Computed values

[r2SCAN+U] AlFeCoO4 (P4122, No. 91): average volume of cobalt atoms by Bader partitioning = 11.0 Å3, average volume of iron atoms by Bader partitioning = 7.5 Å3, average volume of aluminum atoms by Bader partitioning = 3.2 Å3, average volume of oxygen atoms by Bader partitioning = 12.3 Å3
[r2SCAN+rVV10] YCeH2I4 (P-6m2, No. 187): valence band edge splitting ΔEv between spin channels = 1.35 eV, absolute difference between majority- and minority-spin CBM energies = 0.67 eV
[r2SCAN] AlInYLa (F-43m, No. 216): modulus of rigidity (G) = 29.0 GPa, Young's modulus (Y) = 74.3 GPa, Poisson's ratio = 0.28, mass per unit volume = 5.64 g cm⁻³, bulk modulus B = 57.0 GPa, universal anisotropy index A^U = 3.2
[r2SCAN+U shifted to the HSE06 gap] CoNiSrF6 (P-31c, No. 163): direct-transition absorption onset at α = 1 × 10⁴ cm⁻¹ = 5.60 eV, calculated absorption onset relative to the band gap = 0.40 eV, direct-transition absorption onset at α = 10 × 10⁴ cm⁻¹ = 8.35 eV, direct absorption coefficient at 589 nm = 0.00 per μm, ideal PCE at 0.5 μm absorber thickness (direct transitions only) = 0.0 %
[r2SCAN+rVV10] K5CuO2S (P4/mmm): energy separation between the two highest valence bands = 0.00 eV
[r2SCAN] GaHfCo2 (P4/mmm, No. 123): zz component of the Co electric-field-gradient tensor in its principal axis system = -3.38 ×10²¹ V/m², asymmetry parameter of the electric field gradient at Co = 0.20, Co quadrupolar coupling magnitude = 34.3 MHz, highest pure quadrupole resonance frequency of cobalt = 7.32 MHz, zz component of the Hf electric-field-gradient tensor in its principal axis system = -1.10 ×10²¹ V/m², asymmetry parameter of the electric field gradient at Hf = 0.00
[r2SCAN] Mg6Ca7Si14 (P6/mmm, No. 191): shortest Si–Si distance = 2.26 angstrom, minimum Mg–Si interatomic distance = 2.67 angstrom, minimum Ca–Si interatomic distance = 3.12 angstrom
[r2SCAN+U+rVV10] Co2CsCl7 (P21/m, No. 11): formation energy relative to the convex hull = 86 meV per atom, mass per unit volume = 3.31 g cm⁻³
[r2SCAN] In8AgSr2 (P4/mmm, No. 123): minimum Ag–In interatomic distance = 2.89 angstrom, shortest In–In distance = 3.11 angstrom, minimum Sr–In interatomic distance = 3.36 angstrom
[r2SCAN] AlIrBa (Pnma, No. 62): Ba 5d partial density of states at the Fermi level per eV per Ba atom = 0.48, Ir 5d partial density of states at the Fermi level per eV per Ir atom = 0.31, Al 3p partial density of states at the Fermi level per eV per Al atom = 0.34
[r2SCAN] Pd2Mg3Sr4 (C2/m, No. 12): Sr 4d partial density of states at the Fermi level per eV per Sr atom = 0.84, Pd 4d partial density of states at the Fermi level per eV per Pd atom = 0.11
[HSE06] AgSn2TeS3 (R-3m): calculated band gap Eg = 0.48 eV